Calculated properties

cubic Ga₃Ge (space group Fm3̄m) | PET-OMat-S (machine-learned potential) (remark: without LO-TO splitting) | highest phonon wavenumber at q = 0 (without LO–TO splitting) 111 cm⁻¹
orthorhombic MnCoIrSn (space group Pmmm) | r2SCAN (remark: doubtful: it relaxed to a cell whose proportions differ from the given one's by over 8%; without LO-TO splitting) | highest phonon wavenumber at q = 0 (without LO–TO splitting) 245 cm⁻¹
tetragonal LaHgPO (space group P4/nmm) | HSE06 | formation energy -1.71 eV/atom
TiVCo2P2 (space group P-4m2) | PET-OMat-S (machine-learned potential) | formation energy -0.80 eV/atom
orthorhombic Li₂CdSiS₂Te₂ (space group Fmm2) | SevenNet-0+D3(BJ) (machine-learned potential) | volume 24.0 Å³ per atom
monoclinic Ca₃In₃S₃I₂Cl (space group Cm) | HSE06 | computed band gap E_g 2.58 eV
hexagonal BaHSI (space group P6₃mc) | MS0 | volume 34.5 Å³ per atom
monoclinic CdIn₂Te₂Se₂ (space group C2) | PET-OMat-S (machine-learned potential) (remark: without LO-TO splitting) | highest phonon wavenumber at q = 0 (without LO–TO splitting) 186 cm⁻¹
monoclinic Sr₂Pt₂Ga (space group C2/m) | BEEF-vdW | DOS within ~0.4 eV of E_F 0.471 states/eV per atom
orthorhombic TiMoSi (space group Fmmm) | r2SCAN | ρ 6.441 g/cm^3 | mean nearest-neighbour distance 2.542 Å | unit-cell parameter a 4.973 Å | lattice parameter b 8.294 Å | cell length c 8.596 Å | average nearest-neighbor distance at the 15-coordinate Ti site 2.934 Å
orthorhombic Cs₃Li₂Cl₅ (space group Imm2) | AM05 | formation energy -2.03 eV/atom
La2AgSn3 (space group Cm) | AM05 | DOS within ~0.2 eV of E_F 0.586 states/eV per atom